DFT results

1. O3-NaCrO₂ [R3̄m], under uniaxial strain of -3% in the [11̄00] direction: DFT-LDA (remark: not the ground state) total magnetic moment per atom 0.8 μB per atom
2. PbVCSn [P3m1]: DFT (PBE) E_form 0.7 eV per atom
3. Hf₂ZrTaSe₈ [P2/m], under uniaxial strain of -0.5% in the [010] direction: PBE+D3(BJ) cell volume per atom 23 Å³ per atom
4. SnGeS₄ [P3̄m1], +3.38% shear deformation between [112̄0] and [0001]: rev-vdW-DF2 ΔE vs. the undeformed cell 0.766 meV atom⁻¹, tangential stress 0.341 GPa